O vacancy close to the Si(001)/HfO2 interface, defect 2.7 Å deep in amorphous HfO2 from its interface (no. 1) with the top surface of (001)-oriented Si, at a site bound to 3 Hf / TASK (remark: one site in one model; a nearby site is lower; a lower state of another sort isn't counted; not converged with the cell's size; a lower structure may be missing; the same calculation in HSE06 missed its lab check) / effective correlation energy U (charge +1): -0.31 eV
the reaction Cu(Cp)* → Cu* + (Cp)* on Al-terminated θ-CuAl2(001) / rev-vdW-DF2 (remark: this method missed its lab check; the saddle has no imaginary mode on a rigid slab; the surface itself rearranges) / activation barrier from the adsorbed reactant: 0.39 eV
amorphous In-Ga-Zn oxide (In:Ga:Zn = 1:1:2), O atom (bonded to 2 Ga and 1 Zn at 1.85 to 1.94 Å), defect-free, quenched sample 3 / LAK on r²SCAN geometries (remark: such values missed their lab check; a learned potential made the glass) / quadrupole coupling C_Q of ¹⁷O: 4.31 MHz
HfO2 (Pca2₁), (111) film at +1% in-plane biaxial strain, single-domain switching via the tetragonal structure / DFT-PBEsol (remark: not checked against measurements) / switching barrier: 75.2 meV per formula unit / spontaneous polarization (half the charge switched along c): 52.1 μC/cm²
Si(001)-(2×1), bare except at the reaction site, reaction Br* + H* → HBr(g) (recombinative desorption) at neighbouring atoms of two dimers in one row (Si-Br and Ge-H), 2.36 nm² supercell / HSE06-D3(BJ)//r²SCAN+rVV10 (remark: r2SCAN+rVV10 missed its lab check on barriers; a state with two lone dangling bonds may have a lower, spin-polarized form; no saddle was found) / activation barrier: 2.36 eV
gaseous SiCl2(OMe2), name: dichloro(dimethyl ether)silicon / PBE0-D3(BJ)//ωB97X-D3(BJ) (remark: not checked against measurements) / vertical ionization energy: 8.45 eV / adiabatic ionization energy: 7.54 eV / adiabatic electron affinity (the anion is in loosely held pieces): 0.90 eV / anion vertical detachment energy (the anion is in loosely held pieces): 1.73 eV
amorphous SiO2 surface with 4.1 F atoms per nm², reaction F* + aniline → NHPh* + HF, surface cell area 1.45 nm² / ωB97M-V//r²SCAN+rVV10 (remark: not checked against measurements; one patch of a glass that a learned potential made; the slab has a lower form) / reaction energy (from the separated reactants to the adsorbed products): 0.36 eV / reaction energy (from the separated reactants to the separated products): 0.67 eV / reaction energy (from the separated reactants to the separated products, with the surface annealed): 0.50 eV / desorption energy of the gaseous product: 0.32 eV
the gas-phase dissociation Si(vinyl)3⁻ → Si(vinyl)2 + C2H3⁻ / ωB97M-V//ωB97X-D3(BJ) (remark: not checked against measurements) / dissociation energy at 0 K: 3.50 eV
β-Si3N4(0001) with 6.0 OH and 6.0 NH per nm², reaction O-H* + Hf(MeCp)2Me(OMe) → O-Hf(MeCp)2(OMe)* + CH4 (Hf(MeCp)2Me(OMe) = methoxo(methyl)bis(methylcyclopentadienyl)hafnium), 1.50 nm² cell, gas at 10 Pa / transition-state theory on HSE06-D3(BJ)//r²SCAN+rVV10 (remark: r2SCAN+rVV10 missed its lab check on sticking probabilities; a lower path may exist; the slab has a lower form; with estimated vibrations) / log10 of the net rate per site in s⁻¹, ignoring competing reactions (150 °C): 1.5 / log10 of the net rate per site in s⁻¹, ignoring competing reactions (250 °C): 0.8 / log10 of the net rate per site in s⁻¹, ignoring competing reactions (350 °C): 0.5 / log10 of the net rate per site in s⁻¹, ignoring competing reactions (450 °C): 0.2
B-substituted polar orthorhombic HfO2 with B on 6.25% of cation sites and 1.56% of the O sites vacant to compensate it, unstressed, disorder represented by a single Hf30B2O63 quasirandom cell / DFT-r2SCAN (remark: not checked against measurements) / lattice constant a: 5.237 Å / lattice constant b: 5.060 Å / lattice constant c: 5.039 Å
dissociative ionization of gas-phase WF5 by electron impact to give WF4⁺ + F + 2e⁻ / B2GP-PLYP-D3(BJ)//ωB97X-D3(BJ) (remark: not checked against measurements) / thermochemical threshold energy at 0 K: 13.60 eV
F2 adsorbed on fluorinated monoclinic ZrO2(-111), with 18.0 F per nm², coverage 0.75 per nm², intact / r²SCAN+rVV10 (remark: the surface is metastable, as it has a lower form; at best metastable, as a reacted form is lower in r2SCAN+rVV10) / net Bader charge on the adsorbate: -0.01 e / vacuum level shift on adsorption: -0.08 eV
[MoF3(OH)3]2− in water, six-coordinate octahedral, total spin 1 / B3LYP-D4/C-PCM with no outer waters (remark: a species may have a lower form) / shortest bond length from Mo to F: 2.013 Å / longest bond length from Mo to F: 2.060 Å / shortest bond length from Mo to hydroxide: 1.965 Å / longest bond length from Mo to hydroxide: 2.059 Å
an N dangling bond (backed by two Si) near the interface of Si3N4 on Si(001), 1.6 Å into the amorphous Si3N4 from interface 1, total charge 0, reaction: N-H + H′2 → N-H′ + HH′ / DFT-r2SCAN (remark: one path at one site in one model; more than one step, with one saddle converged; not checked against measurements) / forward barrier: 2.22 eV / reverse barrier: 2.22 eV
gas-phase reaction Hf(N(CH3)2)4 + Si(NH2)4 → Hf(NHSi(NH2)3)(N(CH3)2)3 + HN(CH3)2, second reactant: a molecular model of an amino group; surface modeled: silicon nitride / ωB97X-D3(BJ) (remark: another of the model's groups binds in the highest saddle, which may lie too low) / activation entropy at 298 K and 1 bar (from separated reactants, singlet path): -218.3 J/(mol K) / zero-point contribution to the activation enthalpy (from separated reactants, singlet path): 1.2 kJ/mol
one Kr atom on suspended graphene with a hexagonal hexavacancy whose 6 edge carbons are substituted with N / transition-state theory on rev-vdW-DF2 on r²SCAN+rVV10 geometries (remark: not checked against measurements; rough, by a factor of ten or more; no tunnelling) / log10 of the rate of crossing the barrier through the sheet in s⁻¹ (per opening, from the gas at 1 bar, 25 °C): -15.1 / log10 of the rate of crossing the barrier through the sheet in s⁻¹ (per opening, from the gas at 1 bar, 400 °C): -3.4
gaseous ZnMe2(NCMe), name: (acetonitrile)dimethylzinc / r²SCAN-D4//ωB97X-D3(BJ) (remark: not checked against measurements; the ion is at best metastable; a dipole-bound anion wouldn't show in this basis) / adiabatic electron affinity: 0.08 eV
gas-phase reaction AlMe(NH2)2 → Al(NH2)2 + Me / ωB97M(2)//PBE0-D3(BJ) (remark: not checked against measurements) / bond dissociation enthalpy at 298 K: 358.8 kJ/mol
the gas-phase dissociative ionization e⁻ + IrMe(CO) → IrMe + CO⁺ + 2 e⁻ / CCSD(T)//ωB97X-D3(BJ) (remark: not checked against measurements; includes a large, rough spin-orbit shift) / thermochemical threshold energy at 0 K: 16.23 eV
an extra Zn atom in amorphous SiO2, mean over cells' lowest sites / DFT-r2SCAN (remark: not checked against measurements; a learned potential made the glass) / transition level above valence band (+2/+1): 2.43 eV / transition level above valence band (+1/0): 2.44 eV
gas-phase dissociative ionization e⁻ + SnEtCl2 → SnEtCl + Cl⁺ + 2 e⁻ / B2GP-PLYP-D3(BJ)//ωB97X-D3(BJ) (remark: not checked against measurements) / thermochemical threshold energy at 0 K: 15.44 eV
the gas-phase reaction cyclo[C(CH(CH3)2)CH2CH2CH(CH3)CH2CH] → cyclo[C(CHCH3)CH2CH2CH(CH3)CH2CH] + CH3 / optB88-vdW//PBE0-D3(BJ) / reaction enthalpy at 298 K: 290.1 kJ/mol
Langmuir–Hinshelwood reaction between MoO2Br2* and H* giving MoO2Br* and HBr* on Mo/N-terminated beta-Mo2N(001) / RPBE//rev-vdW-DF2 (remark: this method puts whole depositions too far uphill) / reaction energy (each species adsorbed separately): 2.07 eV
Ne + Sr system (two neutral atoms in free space), lowest-lying electronic state obtained / scalar-relativistic r²SCAN / highest occupied orbital energy (1.8 Å apart): -3.28 eV / highest occupied orbital energy (2 Å apart): -3.30 eV / highest occupied orbital energy (2.2 Å apart): -3.32 eV / highest occupied orbital energy (2.4 Å apart): -3.35 eV / highest occupied orbital energy (2.6 Å apart): -3.38 eV / highest occupied orbital energy (2.8 Å apart): -3.41 eV
the gas-phase abstraction Ru(C2H5)Cp(CO)2 + CH3 → Ru(CH3CH)Cp(CO)2 + CH4 / ωB97X-D3(BJ) / activation entropy at 298 K and 1 bar (from separated reactants, doublet path): -132.8 J/(mol K) / zero-point contribution to the activation enthalpy (from separated reactants, doublet path): -3.9 kJ/mol
amorphous multicomponent oxide with In, Ga and Zn cations in a mole ratio of 1:3:6, In atom (bonded to 5 O; 3.65 Å from the defect) at an O vacancy (charge 0; the missing O was bonded to 2 In, 1 Ga and 1 Zn; nearest metals Zn at 1.8 Å, In at 1.8 Å, Ga at 2.3 Å, In at 2.6 Å and Zn at 3.3 Å) / LAK on r²SCAN geometries (remark: such values missed their lab check, which had only other elements; a learned potential made the glass; it may ionize in a larger cell) / quadrupole coupling C_Q of ¹¹⁵In: 218 MHz
SiClCH3 adsorbed on W(110) / rev-vdW-DF2 (remark: this method missed its lab check; some starts fell apart, so it may be short-lived) / formation energy (against CH4(g), SiH4(g), HCl(g) and H2(g)): -1.91 eV
an isolated pair of neutral Al and Rb atoms, lowest electronic state found, relative to the separate atoms / scalar-relativistic ωB97M-V (remark: not checked against measurements) / interaction energy (0.2 Å apart): 9111.3 eV / interaction energy (0.25 Å apart): 5679.0 eV / interaction energy (0.3 Å apart): 3699.9 eV / interaction energy (0.35 Å apart): 2526.6 eV / interaction energy (0.4 Å apart): 1803.5 eV / interaction energy (0.45 Å apart): 1335.1 eV
reaction Al(CH3)3Cl* + TaCl4* → Al(CH3)2Cl* + Ta(CH3)Cl4* on the Al-terminated Al3Ta(110) surface / RPBE//rev-vdW-DF2 (remark: this method puts whole depositions too far uphill; the program warned about an electronic state) / reaction energy (each species adsorbed separately): 0.43 eV
wurtzite AlN with Lu on 33.3% of the cation sites, stress-free, one quasi-random Al32Lu16N48 cell / r²SCAN+rVV10 / static permittivity perpendicular to c (at fixed strain): 9.28 / static permittivity along c (at fixed strain): 12.13
gaseous MoO2Br, name: bromodioxomolybdenum / ωB97X-D3(BJ) / zero-point energy: 0.188 eV
scission of chemisorbed Nb(CH2) into adsorbed Nb and adsorbed CH2 on Si-terminated NbSi2(10-12) / harmonic transition-state theory on RPBE//rev-vdW-DF2 (remark: the surface itself rearranges) / log10 of the backward rate constant in s⁻¹ (300 °C, per site at unit coverages): 7.1